Computed values

[ωB97M-V//r2SCAN+rVV10 with a CCSD(T) cluster correction] a-SiO₂, surface OH number density = 4.1 per nm², etch step (*O)SiF3 + HF(g) + NH3(g) → *OH + NH3(g) + SiF4(g) (HF breaking the last Si-O back bond, with NH3 as the proton's relay; once the site has reacted with 2 HF), four-coordinate silicon site, initial bond distances 1.56, 1.57 and 1.57 Å to fluorine and 1.60 Å to oxygen, 1.45 nm² cell (remark: r2SCAN+rVV10 missed its lab check on barriers; one patch of a glass that a learned potential made; one site of one small amorphous model; the surface is metastable, as it has a lower form): Ea from an intermediate = 0.58 eV, ETS relative to the separated reactants = -0.77 eV, Ea,rev (from an intermediate) = 0.56 eV, max_(i<j) (Ej − Ei) along the reaction path, including desorption = 1.19 eV